## Cs2GeBr6 in No. 225
BLYP+D3(BJ) results
remark: doubtful: it includes the strain energy of another functional's geometry
formation energy from the elements: -1.58 eV/atom

## CaGe2O5 in No. 55
MACE-MPA-0+D3(BJ) (machine-learned potential) results
formation energy from the elements: -2.34 eV/atom

## Sc4Cu3Ag3 in No. 38
MACE-MPA-0 (machine-learned potential) results
formation energy from the elements: -0.24 eV/atom

## Ta4Mn6NiAu in No. 164
AM05 results
remark: doubtful: it includes the strain energy of another functional's geometry
formation energy from the elements: -0.21 eV/atom

## Ag3AuSn4Sb4 in No. 215
r2SCAN results
formation energy from the elements: 0.12 eV/atom

## Ca2Au3InAl2Ga2 in No. 24
vdW-DF2 results
remark: doubtful: it includes the strain energy of another functional's geometry
formation energy from the elements: -0.46 eV/atom

## Ca6Cu2N4SO in No. 139
HSE06 results
remark: doubtful: it includes the strain energy of another functional's geometry
formation energy from the elements: -0.96 eV/atom

## Au3Ag4 in C2/m
r2SCAN results
formation energy from the elements: -0.02 eV/atom

## CaRh2Si2 in No. 139
SevenNet-0 (machine-learned potential) results
formation energy from the elements: -0.98 eV/atom

## Hf4TiZn5 in P4/mmm
LDA results
remark: doubtful: it includes the strain energy of another functional's geometry
formation energy from the elements: -0.16 eV/atom

## Ti3Pt4Bi4 in No. 121
r2SCAN results
formation energy from the elements: -0.60 eV/atom

## Sc3SiSe2 in No. 71
PET-OMat-S (machine-learned potential) results
formation energy from the elements: -1.36 eV/atom

## WSnS4 in No. 12
r2SCAN+rVV10 results
remark: doubtful: it includes the strain energy of another functional's geometry
formation energy from the elements: -0.42 eV/atom

## Ti7C2N5 in No. 166
r2SCAN results
formation energy from the elements: -1.71 eV/atom

## NbPtS2TeSe in No. 1
rev-vdW-DF2 results
remark: doubtful: it relaxed to a cell whose proportions differ from the given one's by over 8%
formation energy from the elements: -0.61 eV/atom

## Ni3Ga2Al in No. 164
BLYP results
remark: doubtful: it includes the strain energy of another functional's geometry
formation energy from the elements: -0.30 eV/atom

## Co6BSn2 in No. 225
PBEsol results
formation energy from the elements: -0.13 eV/atom

## PtAu4Ag4 in No. 139
HSE06 results
remark: doubtful: it includes the strain energy of another functional's geometry
formation energy from the elements: -0.05 eV/atom

## Ti5Si3O in No. 193
r2SCAN+D3(BJ)-ATM results
formation energy from the elements: -1.35 eV/atom

## MgZnSiGeO6 in No. 8
HSE06 results
formation energy from the elements: -2.10 eV/atom

## BaPbF6 in No. 148
PBEsol results
formation energy from the elements: -2.74 eV/atom

## VPd6Cu5 in No. 65
HSE06 results
remark: doubtful: it includes the strain energy of another functional's geometry
formation energy from the elements: -0.24 eV/atom

## SrCuCrAs2 in I-4m2
MACE-MPA-0 (machine-learned potential) results
formation energy from the elements: -0.50 eV/atom

## Zr4AuAg in P4/mmm
HSE06 results
remark: doubtful: it includes the strain energy of another functional's geometry
formation energy from the elements: -0.28 eV/atom